Simulation summary

## Mo((CH3)3CN)2(N(CH3)2)2 adsorbed on Si-terminated tetragonal MoSi2(112) precovered with 19.4 Mo per nm², 1.65 nm² cell
rev-vdW-DF2 results
remark: an adsorbed state may be short-lived
longest intra-adsorbate C-N bond length: 1.51 Å
d_C–H of the adsorbed species: 1.15 Å